First-principles data

We ran PBEsol on Ca1 O3 Re1 [Pnma] and found that its density is 7.95 g/cm³. When double perovskite La<sub>2</sub>CoPtO<sub>6</sub> is calculated with r2SCAN+U, the spin polarisation of a current along its best direction is 0.0 %, the largest altermagnetic splitting is 0.00 eV, the mean altermagnetic splitting is 0.000 eV and the lead of the best altermagnetic order over the best other is -4.5 meV per magnetic atom. We ran r2SCAN+U on Mn1 O4 Rb2 [C2/m] and found that its volume is 18.6 Å³/atom. We ran r2SCAN on Al4 Cr2 Lu1 [I4/mmm] and found that its largest atomic moment is 2.91 μB, its magnetisation is 0.00 T, its size of the spin polarisation at Fermi level is 0.0 % and its lead of parallel spins over the best other order is -270 meV per magnetic atom. When LuHBr2 [P63/mmc] is calculated with r2SCAN+rVV10, the volume is 20.9 Å³/atom. When TlFe3S3 [P-3] is calculated with r2SCAN+rVV10, the formation energy is -0.44 eV/atom. When Bi2 Ge2 S2 Se2 Te1 [P-3m1] is calculated with r2SCAN+D4, the net magnetic moment is 0.00 μB/atom. We ran r2SCAN on Co1 Pd8 [I4/mmm] and found that its volume is 14.6 Å³/atom. We ran r2SCAN on Ca1 Cu2 O4 [Cmmm] and found that its volume is 12.5 Å³/atom. When Ag2 Pd5 Sn2 Zn1 [C2/m] is calculated with r2SCAN, the volume is 16.2 Å³/atom. We ran r2SCAN on Ca1 Co1 Ni4 [P6/mmm] and found that its largest atomic moment is 1.98 μB, its magnetisation is 0.55 T, its size of the spin polarisation at Fermi level is 65 % and its lead of parallel spins over the best other order is 18 meV per magnetic atom. When YNi2Sn2 [P4/nmm] is calculated with r2SCAN, the formation energy is -0.50 eV/atom. We ran r2SCAN on B4 Ir5 Mg1 [Cmmm] and found that its formation energy is -0.23 eV/atom. We ran r2SCAN on Co4Be3P [P1] and found that its density is 6.55 g/cm³, its energy above competing phases is 170 meV/atom, its cohesive energy is 4.43 eV/atom and its states at Fermi level is 0.26 per eV per atom. We ran LDA on Bi1 Hg1 K1 [Pnma] and found that its volume is 30.2 Å³/atom. We ran r2SCAN on Cs1 F6 Ir1 Zn1 [Imma] and found that its volume is 15.9 Å³/atom. When Pd2IBrCl2 [Pc] is calculated with r2SCAN+rVV10, the formation energy is -0.49 eV/atom. We ran r2SCAN on Cd1 Li2 N2 Sr1 [R-3m] and found that its volume is 14.9 Å³/atom. We ran PBE on Na2 O2 [Cmce] and found that its density is 2.40 g/cm³ and its cohesive energy is 3.15 eV/atom. In the lab, Na2 O2 (P-62m) shows a density of 2.61 g/cm³. When SrCdGeSe4 [Ama2] is calculated with HSE06, the calculated band gap is 2.41 eV. In experiments on it, the band gap is 1.9 eV (orthorhombic). When Br1 Mn1 Y1 [P-3m1] (u: 6.0, j: 0.82, double counting: following, kelvin: 600) is calculated with PBEsol+DMFT at 600 K with U = 6 eV and J = 0.82 eV, paramagnetic, the paramagnet's gap by DMFT is 0.0 eV, the mass enhancement by DMFT is 1.6, the electronic heat capacity coefficient γ by DMFT, per formula unit is 5.5 mJ/(mol K²), the paramagnet's largest lasting local moment along one axis by DMFT is 0.6 μB and the largest instantaneous local moment along one axis by DMFT is 2.32 μB. When Pb2CdTeO6 [P21/c] is calculated with PBE, the calculated least direct gap is 1.87 eV. When Pb3TeO4I2 [Amm2] is calculated with r2SCAN, the density is 7.79 g/cm³, the energy above competing phases is -13 meV/atom and the cohesive energy is 3.60 eV/atom. Measurements on Pb3TeO4I2 (tetragonal) find a density of 7.73 g/cm³ (powder, X-ray density). When Ag3 Bi1 Se3 [R3c] is calculated with r2SCAN+rVV10, the formation energy is -0.20 eV/atom.